Sc2Pd3Al in P-3m1, neutral Al-on-Pd antisite (next to 1 Al, 6 Pd and 7 Sc), 48-atom cell by DFT (r2SCAN) => average outward breathing displacement of the defect's nearest neighbours -0.007 angstrom, maximum host-atom displacement Δr_max 0.107 angstrom
W2Ir9Pd in P4/mmm, neutral Pd monovacancy (VPd), 48-atom simulation cell by DFT (r2SCAN) => average outward breathing displacement of the defect's nearest neighbours -0.031 angstrom, maximum host-atom displacement Δr_max 0.048 angstrom
La2Pd3AuSb4 in P-4m2, neutral Sb monovacancy (VSb) (site 2 of 3), 30-atom simulation cell by DFT (r2SCAN) => average outward breathing displacement of the defect's nearest neighbours -0.028 angstrom, maximum host-atom displacement Δr_max 0.144 angstrom
Pb3Sn3SeTe5 in P2/m, neutral Pb monovacancy (VPb) (next to 2 Se and 4 Te), 24-atom simulation cell by DFT (r2SCAN) => average outward breathing displacement of the defect's nearest neighbours -0.018 angstrom, maximum host-atom displacement Δr_max 0.267 angstrom
Sr2Au6Zn3 in R-3c, neutral Sr vacancy, 44-atom cell by DFT (r2SCAN) => average outward breathing displacement of the defect's nearest neighbours -0.039 angstrom, maximum host-atom displacement Δr_max 0.170 angstrom
AuCu2Zn in P4/mmm, neutral antisite Cu on the Zn sublattice (CuZn), 32-atom simulation cell by DFT (r2SCAN) => average outward breathing displacement of the defect's nearest neighbours -0.015 angstrom, maximum host-atom displacement Δr_max 0.018 angstrom
ordered Cs0.5Rb0.5LiSe in P4mm, neutral Se monovacancy (VSe) (site 1 of 2), 48-atom simulation cell by DFT (r2SCAN) => average outward breathing displacement of the defect's nearest neighbours 0.086 angstrom, maximum host-atom displacement Δr_max 0.087 angstrom
Ti2HfNb2C5 in R3m, neutral antisite Nb on the Ti sublattice (NbTi) (site 2 of 2), 40-atom simulation cell by DFT (r2SCAN) => average outward breathing displacement of the defect's nearest neighbours 0.018 angstrom, maximum host-atom displacement Δr_max 0.021 angstrom